First-principles data

According to r²SCAN with HSE06 band edges, the V_O defect in m-LaNbO₄ (at (0.15, 0.29, 0.66), Wyckoff 8f, defect E_form minimized over allowed chemical potentials) (remark: further charges may be stable) has a formation energy with Fermi level in mid gap of -0.16 eV. According to DFT (r2SCAN), the (112) surface of tetragonal Ba-Al compound BaAl₄ (I4/mmm) (outermost layer Al, subsurface BaAl₂) has an outer atoms move out from slab middle (Al) of -0.19 Å. At the DD-RSH-CAM level, the N_Se defect in orthorhombic CuInZrSe₃ (copper indium zirconium selenide) (Cmcm) (site (0, 0.37, 0.05), multiplicity 8, Wyckoff letter f) shows a transition level above valence band (0/-1) of 0.00 eV and a transition level below conduction band (0/-1) of 0.70 eV. According to r²SCAN with HSE06 band edges, the V_Hf defect in triclinic HfZr₃O₈ (hafnium zirconium oxide) (P1) (optimal growth conditions for forming the defect) (remark: further charges may be stable) has a formation energy with Fermi level at valence band top (charge +2) of 5.19 eV, a formation energy with Fermi level at valence band top (charge +1) of 5.74 eV, a formation energy with Fermi level at valence band top (charge 0) of 6.70 eV, a formation energy with Fermi level at valence band top (charge -1) of 8.24 eV, a formation energy with Fermi level at valence band top (charge -2) of 9.97 eV and a formation energy with Fermi level at valence band top (charge -4) of 13.58 eV.